DFT results

triclinic TiSe2Cl2 [No. 2] by r2SCAN+D3(BJ) → formation energy per atom -1.29 eV atom⁻¹
tetragonal Mg2PbGeBi4 [No. 82] by DFT-PBEsol → formation energy per atom 0.11 eV atom⁻¹
cubic W3Pd [No. 223] by PET-OMat-S (machine-learned potential) → formation energy per atom 0.21 eV atom⁻¹
tetragonal HfTiMoAg [No. 99] by DFT-PBEsol → formation energy per atom -0.11 eV atom⁻¹
monoclinic Pt2CoNi [No. 12] by DFT-PBEsol → formation energy per atom -0.04 eV atom⁻¹
Cs2KRbSe2 [P-4m2] by r2SCAN+rVV10 → formation energy per atom -1.26 eV atom⁻¹
InGa6N7 [R3m] by PET-OMAD-S (machine-learned potential) → formation energy per atom -0.49 eV atom⁻¹
IrPtGeSi [Pmc21] by DFT-PBEsol → formation energy per atom -0.62 eV atom⁻¹
monoclinic TaTiHf2Nb2Si4 [No. 10] by DFT-PBEsol → formation energy per atom -0.82 eV atom⁻¹
cubic Cs2AuCl [No. 225] by DFT-PBEsol → formation energy per atom -1.07 eV atom⁻¹
monoclinic BePb2SnTe4 [No. 10] by hybrid DFT (HSE06) (remark: doubtful: it includes the strain energy of another functional's geometry) → formation energy per atom -0.19 eV atom⁻¹
cubic Cu7Co [No. 225] by MACE-MPA-0 (machine-learned potential) (remark: not the ground state) → formation energy per atom 0.08 eV atom⁻¹